First-principles data

GGA-PBEsol predicts that Ag (Fm-3m) (remark: doubtful) has a density of states within about 0.4 eV of the Fermi energy of 0.309 states/eV per atom. LDA predicts that a neutral oxygen vacancy (VO) in pyrolusite (manganese dioxide) (24-atom cell) has a density of states within about 0.4 eV of the Fermi energy of 0.321 states/eV per atom, a spin polarization around the Fermi energy of -5.42 %, a net spin magnetization integrated over the cell of 0.106 μ_B and a highest spin magnetic moment among all atomic sites of 3.213 μ_B. LDA gives BaSr$_2$CdGe$_4$Si (Cm) a density of states within about 0.4 eV of the Fermi energy of 0.278 states/eV per atom. GGA-PBE gives WTi$_3$Se$_5$TeS$_2$ (P3m1) a density of states within about 0.4 eV of the Fermi energy of 0.389 states/eV per atom. GGA-PBE predicts that a gallium substitutional on silicon (GaSi) (next to 2 Ni, 1 Pd and 4 Pt) in Pt$_3$Pd$_2$Ni$_3$Si$_4$ (Pm) (1 in 8) has a density of states within about 0.4 eV of the Fermi energy of 0.249 states/eV per atom. r²SCAN predicts that Cd substituting for B in MoB4 (Immm) (1 in 20) has a density of states within about 0.4 eV of the Fermi energy of 0.145 states/eV per atom. PBE+D3(BJ) predicts that an aluminum substitutional on vanadium ($\mathrm{Al_{V}}$) in MoVS$_4$ (P$\bar{3}$m1) (16.7% Al) has a density of states within about 0.4 eV of the Fermi energy of 0.311 states/eV per atom, a spin polarization around the Fermi energy of 4.34 %, a net spin magnetization integrated over the cell of 3.418 μ_B and a highest spin magnetic moment among all atomic sites of 0.714 μ_B. LDA predicts that V$_2$MnFe (P4/mmm) has a density of states within about 0.4 eV of the Fermi energy of 0.988 states/eV per atom, a spin polarization around the Fermi energy of 22.60 % and a highest spin magnetic moment among all atomic sites of 0.578 μ_B. GGA-PBEsol predicts that a neutral actinium vacancy (VAc) in Ac$_3$In (P6$_3$/mmc) (24-atom cell) has a density of states within about 0.4 eV of the Fermi energy of 1.140 states/eV per atom. GGA-PBE gives WMo$_3$N$_4$ (P$\bar{3}$m1) a density of states within about 0.4 eV of the Fermi energy of 0.399 states/eV per atom. r²SCAN gives NiPtCo$_2$Al$_8$ (P422) a density of states within about 0.4 eV of the Fermi energy of 0.443 states/eV per atom and a formation energy referenced to the I422 phases of PtCoAl$_4$ and NiCoAl$_4$ of -2.727 meV atom⁻¹. GFN1-xTB (tight binding) gives TiNbS$_4$ (Cmmm) a density of states within about 0.4 eV of the Fermi energy of 0.863 states/eV per atom. r²SCAN predicts that an indium substitutional on lead (InPb) in Ag$_5$Pb$_2$O$_6$ (P$\bar{3}$1m) (1 in 4) has a density of states within about 0.4 eV of the Fermi energy of 0.060 states/eV per atom. rev-vdW-DF2 predicts that neutral carbon in an interstitial position ($\mathrm{C_{i}}$) in TaNbS$_3$Se (P3m1) (24-atom cell) (remark: doubtful) has a density of states within about 0.4 eV of the Fermi energy of 0.544 states/eV per atom. LDA predicts that TaAsP (Cm) has a density of states within about 0.4 eV of the Fermi energy of 0.120 states/eV per atom. rSCAN gives Zn$_2$Al$_5$ (C2/m) a density of states within about 0.4 eV of the Fermi energy of 0.361 states/eV per atom. GGA-PBEsol predicts that a neutral thallium vacancy (VTl) in Na$_6$TlBi (R$\bar{3}$m) (32-atom cell) has a density of states within about 0.4 eV of the Fermi energy of 0.348 states/eV per atom. GGA-PBEsol gives a neutral titanium-on-tantalum antisite defect (TiTa) in TiTaAl$_6$ (Cmmm) (32-atom cell) a density of states within about 0.4 eV of the Fermi energy of 0.351 states/eV per atom. WC predicts that a neutral sulfur vacancy (VS) in a sheet of niobium disulphide (NbS$_2$) (36-atom cell) (remark: doubtful) has a density of states within about 0.4 eV of the Fermi energy of 0.549 states/eV per atom. PBE+D3(BJ) predicts that a neutral tungsten interstitial ($\mathrm{W_{i}}$) in NbWMo$_2$S$_8$ (Pmm2) (24-atom cell) has a density of states within about 0.4 eV of the Fermi energy of 0.214 states/eV per atom. GGA-PBEsol predicts that cobalt aluminide (CoAl) (P$\bar{3}$m1) has a density of states within about 0.4 eV of the Fermi energy of 0.861 states/eV per atom, a spin polarization around the Fermi energy of -47.75 % and a highest spin magnetic moment among all atomic sites of 1.770 μ_B. LDA predicts that Ta$_3$Nb$_2$C$_5$ (C2/m) has a density of states within about 0.4 eV of the Fermi energy of 0.331 states/eV per atom. WC gives TaSi2C3 (P3m1) a density of states within about 0.4 eV of the Fermi energy of 0.211 states/eV per atom. vdW-DF-cx predicts that TaNb$_2$P$_3$ (P$\bar{6}$m2) has a density of states within about 0.4 eV of the Fermi energy of 0.269 states/eV per atom.